Calculated properties

1. O vacancy with added H near the amorphous La2O3/amorphous SiO2 interface, depth in a-SiO2 = 1.6 Å, relative to interface 1: DFT-r2SCAN (remark: one site in one model; the defect moves or rebonds away from this site; the passivant doesn't stay bonded at the defect; an unsure charge correction; its depth differs with its charge; not checked against measurements) energy of reaction for passivation, atoms referenced to H2 molecules, Fermi energy at midgap of a-La2O3 (negative = exothermic) -1.02 eV
2. amorphous In-Ga oxide (In:Ga = 2:1), In atom (bonded to 6 O; 2.82 Å from the defect) at interstitial H (charge -1; as H on metal; nearest metals In at 1.7 Å, Ga at 2.6 Å, In at 2.8 Å, In at 3.0 Å and In at 3.4 Å): LAK on r2SCAN geometries (remark: such values missed their lab check, which had only other elements; a learned potential made the glass; usually not the lowest form at this charge; includes a lasting rearrangement of the glass) C_Q (e²qQ/h) of ¹¹⁵In -179 MHz
3. Ir(111) with F at the transition state for inward diffusion, the most weakly bound atom of an adsorbed layer of 10.3 F atoms/nm² (6 per cell), with the others left on the surface, between its most stable site on the surface and that 2.15 to 4.3 Å deep: rev-vdW-DF2 (remark: the saddle leads to a state with a displaced host atom) signed vertical distance of F above the clean slab's top atoms -3.30 angstrom, distance between F and the closest Ir atom 2.02 angstrom, nearest-neighbor F–F distance between this atom and the rest of the layer 5.81 angstrom
4. metathesis reaction TiI4 + GeH4 → TiHI3 + GeH3I in the gas phase: CCSD(T)//ωB97X-D3(BJ) (remark: not checked against measurements; its basis overbinds saddles with such heavy atoms, so the barrier is probably too low) 298 K activation enthalpy for the singlet channel measured from the separated-reactant asymptote 126.1 kJ mol⁻¹
5. bare Ru(0001), ordered monolayer of the sulfonic acid C6H6O3S (R-SO3H → RSO3* + ½ H2, R = phenyl), 4.54 molecules per nm², 2 per cell: optB88-vdW on rev-vdW-DF2 geometries (remark: this kind of calculation missed its lab check; such changes were mostly too negative; noisy by about 0.05 eV) work function change upon coating -2.99 eV
6. tetragonal HfSiO4 (hafnium(IV) silicate) in I4_1/amd, #141, B_Si-Ti_Hf pair, charge -1, atom: O with 1 B at 1.52 Å, 1 Ti at 2.00 Å and 1 Hf at 2.15 Å, 1.5 Å from the defect: r2SCAN ΔSCF (remark: such values missed their lab check) O 1s core-level binding energy shift from the defect-free crystal -0.85 eV, initial-state term of ΔEB(O 1s) (defective minus perfect crystal) -0.28 eV, core-hole screening component of the oxygen 1s XPS chemical shift vs. the defect-free crystal -0.57 eV
7. hydroxylated (101) face of α-cristobalite SiO2 with 4.9 OH nm⁻² present as single silanols, band of the O-H stretch of hydrogen-bonded OH bonded to Hf and Si (one mode per cell) at the reacting site after the step O-H* + HfI4 → O-HfI3* + HI, 1.6 nm² surface cell: HSE06-D3(BJ) (remark: not checked against measurements; the product may have lower forms) absolute IR intensity A per cell (E-field perpendicular to the surface) 0.0 km/mol
8. gas-phase protonolysis MoO2I2 + CH3CH(CH3)OH → MoO2(CH3CH(CH3)O)I + HI: PW6B95-D3(BJ)//ωB97X-D3(BJ) (remark: the same calculation in ωB97M-V missed its lab check on transition metals' reaction enthalpies) molar reaction enthalpy ΔrH at T = 298 K 1.7 kJ mol⁻¹
9. fluorinated α-Al2O3(0001) with 10.2×10¹⁴ F/cm², reaction Al* + 3 F* + 2 PEt3(g) → Al vacancy + AlF3(PEt3)2(g) at a top Al atom (originally bonded to 3 F and 3 O), on a reconstructed surface, cell area 1.37 nm²: rev-vdW-DF2//r2SCAN+rVV10 (remark: not checked against measurements; the surface has many rebuilt forms, and lower ones may exist) overall reaction energy per atom removed 1.90 eV
10. amorphous InGaZnO4 surface at a coverage of 6.9 OH per nm², C atom (in a molecule with no bond to the surface; bonded to H, N and 2 C; one of 2 alike) of intact adsorbed SiH3(NiPr2), adsorbate coverage of 0.86 per nm²: PBEsol ΔSCF on r2SCAN+rVV10 geometries (remark: not checked against measurements; one small patch, and a learned potential made the glass; the surface is metastable, as it has a lower form) core-level C 1s binding-energy shift (relative to C bonded to H, N and 2 C in gaseous SiH3(NiPr2)) -0.82 eV
11. H interstitial in 1:2:4 (Al:Sn:Zn) amorphous Al-Sn-Zn oxide, average of 3 sites, each coordinated by 1 Sn: DFT-HSE06 (remark: a learned potential made the glass; probably too shallow; leaves out levels buried in the valence band) occupied Kohn-Sham level of H relative to the CBM, charge state -1 -2.42 eV
12. amorphous mixed oxide of indium, gallium and zinc in the atomic proportions 3:2:1, O atom (bonded to 2 In, 1 Ga and 1 Zn; 3.93 Å from the defect) at an O vacancy holding one H (charge +1; as H on metal; the missing O was bonded to 1 In, 1 Ga and 2 Zn; nearest metals In at 2.0 Å, Zn at 2.1 Å, Zn at 2.3 Å, Ga at 2.5 Å and In at 3.6 Å): DFT-r2SCAN (remark: such values missed their lab check; a learned potential made the glass; includes a lasting rearrangement of the glass) C_Q (e²qQ/h) of ¹⁷O -2.75 MHz, EFG asymmetry parameter η 0.70
13. O interstitial near the SiO2/GaN(1-100) interface, in amorphous SiO2, 0.7 Å from interface 1, coordinated by 2 Ga and 1 Si in charge state +2 and by 1 Ga and 1 Si in charge state -2: DFT-HSE06 (remark: one site in one model; a metastable level; this method missed its lab check) thermodynamic charge-state transition energy (0/-1) from the valence band top of GaN 3.11 eV, Ec − E(0/-1), GaN 0.10 eV, Et − Ev (0/-1), a-SiO2 4.02 eV, trap depth below the conduction band of amorphous SiO2, 0/-1 transition 3.45 eV, thermodynamic charge-state transition energy (-1/-2) from the valence band top of GaN 3.06 eV, Ec − E(-1/-2), GaN 0.15 eV
14. SiHCl2/Si-terminated NbSi2(10-12) with an F precoverage of 11.7 nm⁻², supercell area of 1.53 nm²: r2SCAN+rVV10//rev-vdW-DF2 (remark: the same calculation in rev-vdW-DF2 missed its lab check on clean surfaces; the surface itself rearranges; the layer has a lower arrangement that the search missed; may include a further rebuilding of the surface) ΔEf (vs. HCl(g), SiH4(g), H2(g)) -2.62 eV
15. Ge–Si bond oxidation in Ge(SiH3)F2-SiH3 (SiGe model cluster) by aqueous HO2⁻, 3 extra explicit H2O, [etchant] = 1 M, multistep oxidation pathway: ωB97M-V/C-PCM//B3LYP-D4 (remark: this method missed its lab check; rough, as its top isn't a saddle; ωB97M-V's barriers for Ge and SiGe are far above those from measured etch rates) Gibbs energy of activation at 25 °C taken as the largest increase from the reactants or any preceding minimum on or off the reaction path 55.9 kJ mol⁻¹, log₁₀(k_TST/s⁻¹) per bond (25 °C, [etchant] = 1 M) 3.0
16. amorphous GaZnO_x (Ga/Zn = 5/1), O atom (bonded to 3 Ga; 2.66 Å from the defect) at an O vacancy (charge 0; the missing O was bonded to 3 Ga; nearest metals Ga at 1.3 Å, Ga at 1.4 Å, Ga at 3.0 Å, Ga at 3.2 Å and Ga at 3.5 Å): LAK on r2SCAN geometries (remark: such values missed their lab check; a learned potential made the glass; includes a lasting rearrangement of the glass) C_Q (e²qQ/h) of ¹⁷O 6.21 MHz